Simulation summary

ZnCd2Se2Te [P3m1], neutral zinc-on-tellurium antisite, pure-element reservoirs, 24-atom supercell by PBE+D3 (remark: doubtful: it includes the strain energy of another functional's geometry) → energy of formation 3.45 eV
MgZn2O3 [P21], neutral Zn vacancy (site 1 of 2), 24-atom cell, from the pure elements by DFT (PBE) → energy of formation 5.61 eV
ordered AlP0.5As0.5 [R-3m], neutral aluminum vacancy, pure-element reservoirs, 52-atom supercell by DFT-LDA (remark: doubtful: it includes the strain energy of another functional's geometry) → energy of formation 1.80 eV
In3GaAs4 [P1], neutral As-on-In antisite (site 3 of 3), 32-atom cell, from the pure elements by DFT (PBE) (remark: doubtful: it includes the strain energy of another functional's geometry) → energy of formation 1.42 eV
KAu4Sn2 [I4/mcm], neutral potassium interstitial, pure-element reservoirs, 28-atom supercell by PW91 (remark: doubtful: it includes the strain energy of another functional's geometry) → energy of formation 0.35 eV
C15 NbCo2 [Fd-3m], neutral Co vacancy, 24-atom cell, Nb-rich by PET-OMat-S (machine-learned potential) → energy of formation 1.60 eV
ordered W0.25Mo0.75N [P-3m1], neutral molybdenum vacancy (site 2 of 2), pure-element reservoirs, 32-atom supercell by DFT (PBEsol) → energy of formation 0.24 eV
hcp Ru, neutral lattice vacancy, pure-element reservoirs, 36-atom supercell by DFT (PBEsol) → energy of formation 3.04 eV
trigonal Te [P3121], neutral lattice vacancy, pure-element reservoirs, 27-atom supercell by PBE+D4 (remark: doubtful: it includes the strain energy of another functional's geometry) → energy of formation 1.46 eV [lab value: Te (P3121): vacancy formation energy = 0.8 eV (single crystal, approximate, from quenched-in acceptor concentration attributed to vacancies, quenching)]
ordered In0.2Al0.8Sb [P1], neutral aluminum vacancy (site 3 of 4), pure-element reservoirs, 30-atom supercell by AM05 (remark: doubtful: it includes the strain energy of another functional's geometry) → energy of formation 2.28 eV
ZrTi3O8 [C222], neutral Ti vacancy (site 2 of 2), 36-atom cell, from the pure elements by DFT (PBE) (remark: doubtful: the run may have ended in a false, metastable or unconverged electronic or spin state) → energy of formation 15.17 eV
ordered Sn0.5Si0.5O2 [P2], neutral oxygen vacancy (site 4 of 6), pure-element reservoirs, 36-atom supercell by SevenNet-0+D3(BJ) (machine-learned potential) → energy of formation 2.84 eV
ZnGeAs2 [R3m], neutral arsenic-on-germanium antisite, pure-element reservoirs, 28-atom supercell by PET-OMAD-S (machine-learned potential) → energy of formation 0.76 eV
In4TeSe2S [P3m1], neutral selenium vacancy (site 2 of 2), pure-element reservoirs, 32-atom supercell by vdW-DF2 (remark: doubtful: it includes the strain energy of another functional's geometry) → energy of formation 1.49 eV
hexagonal close-packed Ag, neutral silver interstitial, pure-element reservoirs, 36-atom supercell by DFT (PBE) (remark: doubtful: it includes the strain energy of another functional's geometry) → energy of formation 5.13 eV
Ti4CN [Cmmm], neutral titanium vacancy (next to 1 C and 2 N), pure-element reservoirs, 24-atom supercell by PET-OMAD-S (machine-learned potential) → energy of formation 4.02 eV
Sr2MnO4 [I4/mmm], neutral Sr vacancy, 28-atom cell, from the pure elements by DFT (r2SCAN) → energy of formation 9.17 eV
HfZrN2Cl2, neutral nitrogen vacancy (next to 3 Hf and 1 Zr) in a sheet, pure-element reservoirs, 24-atom supercell by DFT (PBEsol) → energy of formation 3.46 eV
Ga2SeS, neutral Se vacancy in a sheet, 32-atom cell, from the pure elements by MACE-MPA-0 (machine-learned potential) → energy of formation 2.43 eV
rock-salt SnSb, neutral tin vacancy, 32-atom host supercell, Sb-rich regime by DFT (r2SCAN) → energy of formation 1.20 eV
ZrAlB4 [Pmmm], neutral aluminum-on-zirconium antisite, pure-element reservoirs, 24-atom supercell by DFT (PBE) → energy of formation 3.19 eV
L21-TiNi2Al, neutral aluminum vacancy, pure-element reservoirs, 32-atom supercell by DFT (r2SCAN) (remark: doubtful: it includes the strain energy of another functional's geometry) → energy of formation 3.59 eV
HfTaNbC3 [P3m1], neutral hydrogen interstitial, pure-element reservoirs, 24-atom supercell by LAK (remark: doubtful: it includes the strain energy of another functional's geometry) → energy of formation 1.71 eV
hcp Pd, neutral hydrogen interstitial, pure-element reservoirs, 36-atom supercell by AM05 (remark: doubtful: it includes the strain energy of another functional's geometry) → energy of formation -0.44 eV
CuGaSTe [R3m], neutral sulfur interstitial, pure-element reservoirs, 28-atom supercell by DFT (PBEsol) → energy of formation 1.30 eV
Zn2SnGeO6 [R3], neutral oxygen interstitial, pure-element reservoirs, 40-atom supercell by DFT (PBE) → energy of formation 2.43 eV
Au2Bi [Fd-3m], neutral Au vacancy, 24-atom cell, Bi-rich by DFT (PBE) → energy of formation 0.60 eV
NbW2MoSe8 [Pmm2], neutral niobium interstitial, pure-element reservoirs, 24-atom supercell by DFT (PBEsol) (remark: doubtful: it includes the strain energy of another functional's geometry) → energy of formation 3.16 eV
Y2ScInN4 [I-4m2], neutral nitrogen vacancy (next to 2 In, 1 Sc and 3 Y), pure-element reservoirs, 32-atom supercell by DFT (r2SCAN) → energy of formation 2.69 eV
InGaAl2Se6 [P1], neutral selenium vacancy (site 5 of 6), pure-element reservoirs, 30-atom supercell by DFT (PBEsol) (remark: doubtful) → energy of formation 3.45 eV
NaCl-type CdS, neutral sulfur vacancy, 32-atom host supercell, Cd-rich regime by BLYP (remark: doubtful: it includes the strain energy of another functional's geometry) → energy of formation 0.92 eV
2H-SiC [P63mc], neutral Li interstitial, under +1.5% of biaxial strain in the (0001) plane, 36-atom cell, C-rich by DFT (r2SCAN) (remark: doubtful: it includes the strain energy of another functional's geometry) → energy of formation 3.19 eV